Task: estimate the r²SCAN+rVV10 result for the reaction Si-O + HCl → Si-Cl + H-O of one molecule with one Si-O bond in borosilicate glass (Si$_{30}$B$_{8}$O$_{72}$ model, Si:B = 15:4) (at one 1.62 Å bond picked as typical, with the attacked Si bonded to 4 O, and the leaving O to 2 Si at an angle of 130° to the bond, in the product) (remark: the glass is a bond-switching model).
Answer: Bader charge of the attacked Si 3.20 e, Bader charge of the leaving O -1.46 e, Bader charge of the molecule's Cl -0.75 e and Bader charge of the transferred H 0.65 e

Task: estimate the r²SCAN+rVV10 result for the reaction Si-Si + HCl → Si-Cl + H-Si of one molecule with one Si-Si bond in amorphous SiO_x (x = 1.75) in a supercell of composition Si$_{40}$O$_{70}$ (at one 2.38 Å bond picked as typical, with the attacked Si bonded to 3 O and 1 Si, and the leaving Si to 3 O and 1 Si at angles of 107°, 108° and 118° to the bond, at the transition state) (remark: the glass is a bond-switching model; other bonds change too).
Answer: Bader charge of the attacked Si 3.01 e, Bader charge of the leaving Si 2.90 e, Bader charge of the molecule's Cl -0.55 e and Bader charge of the transferred H -0.52 e

Q: What does r²SCAN+rVV10 give for the reaction Si-O + H2S → Si-SH + H-O of one molecule with one Si-O bond in borophosphosilicate glass with three B and two P to 14 Si (modelled as Si28B6P4O75) (at one 1.62 Å bond picked as typical, with the attacked Si bonded to 4 O, and the leaving O to 2 Si at an angle of 136° to the bond, at the transition state) (remark: the glass is a bond-switching model)?
A: The Bader charge of the attacked Si is 3.16 e, the Bader charge of the leaving O is -1.50 e, the Bader charge of the molecule's S is -0.70 e and the Bader charge of the transferred H is 0.42 e.

Q: What does r²SCAN+rVV10 give for the reaction Si-O + H2S → Si-SH + H-O of one molecule with one Si-O bond in carbon-doped oxide (SiCOH) with one CH3 for every three Si (amorphous Si$_{30}$C$_{10}$O$_{55}$H$_{30}$ model) (at one 1.62 Å bond picked for a low transition state, with the attacked Si bonded to 4 O, and the leaving O to 2 Si at an angle of 122° to the bond, with the molecule beside it, before it reacts) (remark: the glass is a bond-switching model)?
A: The Bader charge of the attacked Si is 3.26 e, the Bader charge of the leaving O is -1.63 e, the Bader charge of the molecule's S is 0.05 e and the Bader charge of the transferred H is -0.02 e.

Q: What does r²SCAN+rVV10 give for the reaction Si-O + HCl → Si-Cl + H-O of one molecule with one Si-O bond in densified vitreous SiO$_{2}$ (at one 1.63 Å bond picked as typical, with the attacked Si bonded to 4 O, and the leaving O to 2 Si at an angle of 124° to the bond, with the molecule beside it, before it reacts) (remark: the glass is a bond-switching model)?
A: The Bader charge of the attacked Si is 3.24 e, the Bader charge of the leaving O is -1.64 e, the Bader charge of the molecule's Cl is -0.36 e and the Bader charge of the transferred H is 0.36 e.

Q: What does r²SCAN+rVV10 give for the reaction Si-N + HBr → Si-Br + H-N of one molecule with one Si-N bond in glassy Si$_{4}$O$_{5}$N$_{2}$ (at one 1.75 Å bond picked for a low transition state, with the attacked Si bonded to 2 O and 2 N, and the leaving N to 3 Si at angles of 115° and 129° to the bond, at the transition state) (remark: a learned potential made the glass; the attacked bond doesn't fully break)?
A: The Bader charge of the attacked Si is 3.17 e, the Bader charge of the leaving N is -2.15 e, the Bader charge of the molecule's Br is -0.57 e and the Bader charge of the transferred H is 0.40 e.

Q: What does r²SCAN+rVV10 give for the reaction Si-O + HF → Si-F + H-O of one molecule with one Si-O bond in glassy Na$_{2}$Si$_{2}$O$_{5}$ (at one 1.64 Å bond picked as typical, with the attacked Si bonded to 4 O, and the leaving O to 2 Si at an angle of 130° to the bond, before the molecule comes) (remark: a learned potential made the glass)?
A: The Bader charge of the attacked Si is 3.23 e and the Bader charge of the leaving O is -1.65 e.

Q: What does r²SCAN+rVV10 give for the reaction Si-O + H2S → Si-SH + H-O of one molecule with one Si-O bond in porous organosilicate glass (SiCOH) with two methyl groups to three Si (modelled as Si27C18O45H54) (at one 1.62 Å bond picked as typical, with the attacked Si bonded to 3 O and 1 C, and the leaving O to 2 Si at an angle of 141° to the bond, with the molecule beside it, before it reacts) (remark: the glass is a bond-switching model)?
A: The Bader charge of the attacked Si is 3.15 e, the Bader charge of the leaving O is -1.64 e, the Bader charge of the molecule's S is 0.05 e and the Bader charge of the transferred H is 0.01 e.

Task: estimate the r²SCAN+rVV10 result for the reaction Si-O + HBr → Si-Br + H-O of one molecule with one Si-O bond in fluorinated silica glass (SiOF) at 7 at.% F (simulated as Si$_{36}$F$_{8}$O$_{68}$) (at one 1.62 Å bond picked as typical, with the attacked Si bonded to 4 O, and the leaving O to 2 Si at an angle of 142° to the bond, with the molecule beside it, before it reacts) (remark: the glass is a bond-switching model).
Answer: Bader charge of the attacked Si 3.28 e, Bader charge of the leaving O -1.63 e, Bader charge of the molecule's Br -0.16 e and Bader charge of the transferred H 0.19 e

Task: estimate the r²SCAN+rVV10 result for the reaction Si-C + HBr → Si-Br + H-C of one molecule with one Si-C bond in organosilicate glass (SiCOH) with 25% of the bridging O atoms replaced by CH$_{2}$ (Si$_{32}$C$_{16}$O$_{48}$H$_{32}$ supercell) (at one 1.87 Å bond picked for a low product, with the attacked Si bonded to 2 O and 2 C, and the leaving C to 2 H and 2 Si at angles of 103°, 114° and 116° to the bond, with the molecule beside it, before it reacts) (remark: the glass is a bond-switching model).
Answer: Bader charge of the attacked Si 3.05 e, Bader charge of the leaving C -1.44 e, Bader charge of the molecule's Br -0.22 e and Bader charge of the transferred H 0.22 e